Simulation summary

## w-aluminum nitride, Ti–S defect pair (Ti_Al–S_N), charge +1, spin 1/2, about Cs symmetry, nucleus: Ti with 4 N at 1.91 to 2.38 Å and 1 S at 2.36 Å, part of the defect and with the most spin
DD-PBE0 on HSE06 geometries results
remark: transition-metal guests' couplings missed their lab check; much of the isotropic part may be the PAW potential's error; the orbital term is left out, and may be large
⁴⁷Ti isotropic hyperfine coupling constant: 37.5 MHz

## rutile titanium dioxide, Ga–Al defect pair (Ga_Ti–Al_Ti), charge -1, spin 1/2, about C1 symmetry, nucleus: Ti with 6 O at 1.89 to 2.00 Å, 4.45 Å from the atom with the most spin
DD-PBE0 on HSE06 geometries results
remark: this charge is never the stable one
⁴⁷Ti isotropic hyperfine coupling constant: -0.54 MHz
axial component of the ⁴⁷Ti hyperfine tensor, (A∥ − a_iso)/2: -0.18 MHz
nuclear quadrupole coupling constant CQ of ⁴⁷Ti: -19.7 MHz
Voronoi spin population of the atom: 0.000 electrons

## monoclinic hafnia (P2_1/c), Ti–Lu defect pair (Ti_Hf–Lu_Hf), charge 0, spin 1/2, about C1 symmetry, nucleus: Ti with 7 O at 1.82 to 2.24 Å, part of the defect, 2.08 Å from the atom with the most spin
DD-PBE0 on HSE06 geometries results
remark: transition-metal guests' couplings missed their lab check; much of the isotropic part may be the PAW potential's error; the orbital term is left out, and may be large
⁴⁷Ti isotropic hyperfine coupling constant: 3.15 MHz

## 4H-silicon carbide, Ti–As defect pair (Ti_Si–As_Si), 4H polytype, charge 0, spin 1/2, on the hexagonal site of Si and the quasi-cubic site of Si, about Cs symmetry, nucleus: Ti with 4 C at 2.01 to 2.13 Å, part of the defect and with the most spin
PBEsol on HSE06 geometries results
remark: transition-metal guests' couplings missed their lab check; much of the isotropic part may be the PAW potential's error; the orbital term is left out, and may be large
⁴⁷Ti isotropic hyperfine coupling constant: 17.7 MHz